Crystal; Symmetry; System; Theory; Remark; Result
PtPdNi₂Si₄; #6; +1.6% equibiaxial strain in (001); LDA; -; "electronic DOS in a window of about ±0.2 eV centered on the Fermi energy 0.249 states/eV per atom; total energy per atom referenced to zero strain 6.195 meV/atom; average in-plane normal stress (+ tensile, − compressive) 4.455 GPa"
CdHgSTe; #123; lattice parameters set to PbHgSTe values; r2SCAN+SOC; doubtful; "electronic DOS in a window of about ±0.2 eV centered on the Fermi energy 0.208 states/eV per atom; average electron speed at the Fermi level 8.498 10⁵ m/s"
rocksalt HfN; -; -; r2SCAN; -; "electronic DOS in a window of about ±0.2 eV centered on the Fermi energy 0.295 states/eV per atom; average electron speed at the Fermi level 11.21 10⁵ m/s"
FeCo2Ni; P4/mmm; on the lattice of FePt2Ni; PBE; doubtful; electronic DOS in a window of about ±0.2 eV centered on the Fermi energy 1.200 states/eV per atom
MgAlCH; P4/mmm; +1.5% uniaxial strain along [110], other dimensions held; r2SCAN; -; "electronic DOS in a window of about ±0.2 eV centered on the Fermi energy 0.069 states/eV per atom; total energy per atom referenced to zero strain 1.405 meV/atom; uniaxial stress (tension positive) 3.144 GPa"
SiSH₂; #123; -; WC; -; "electronic DOS in a window of about ±0.2 eV centered on the Fermi energy 0.226 states/eV per atom; average electron speed at the Fermi level 4.245 10⁵ m/s"
Au₂ClI; #166; -; PBEsol; -; "electronic DOS in a window of about ±0.2 eV centered on the Fermi energy 0.406 states/eV per atom; average electron speed at the Fermi level 4.422 10⁵ m/s"
D023 ZrAl3; I4/mmm; +2% biaxial strain in the (001) plane; WC; -; electronic DOS in a window of about ±0.2 eV centered on the Fermi energy 0.288 states/eV per atom
δ′-NbN; -; uniaxial [0001] strain of +1%; PBE; -; "electronic DOS in a window of about ±0.2 eV centered on the Fermi energy 0.201 states/eV per atom; average electron speed at the Fermi level 4.314 10⁵ m/s; total energy per atom referenced to zero strain 1.749 meV/atom; uniaxial stress (tension positive) 5.427 GPa"
Ge₂Si; #139; -; PBEsol; doubtful; electronic DOS in a window of about ±0.2 eV centered on the Fermi energy 0.431 states/eV per atom
Ru₃Ti; #71; -; PBE; -; "electronic DOS in a window of about ±0.2 eV centered on the Fermi energy 0.989 states/eV per atom; average electron speed at the Fermi level 3.401 10⁵ m/s; orientationally averaged unscreened plasma frequency 5.154 eV; mean ρ0 × λ over crystal directions 7.908 10⁻¹⁶ Ω m²"
FeCo₂; #160; -; vdW-DF2; -; "electronic DOS in a window of about ±0.2 eV centered on the Fermi energy 0.981 states/eV per atom; spin polarization P close to the Fermi level -40.02 %; highest spin magnetic moment among all atomic sites 2.689 μB"
PbSnPF; #38; at 1 GPa; PW91; -; "electronic DOS in a window of about ±0.2 eV centered on the Fermi energy 0.245 states/eV per atom; average electron speed at the Fermi level 5.479 10⁵ m/s"
PtPd₂TiSi₄; #6; lattice parameters set to PtPd₂NiSi₄ values; PBE; -; electronic DOS in a window of about ±0.2 eV centered on the Fermi energy 0.543 states/eV per atom
TiBiSc₂O₆; #155; -; AM05+U; doubtful; "electronic DOS in a window of about ±0.2 eV centered on the Fermi energy 0.233 states/eV per atom; spin polarization P close to the Fermi level 23.00 %"
TaNbC₂; #166; at 6 GPa; AM05; -; "electronic DOS in a window of about ±0.2 eV centered on the Fermi energy 0.327 states/eV per atom; average electron speed at the Fermi level 7.611 10⁵ m/s"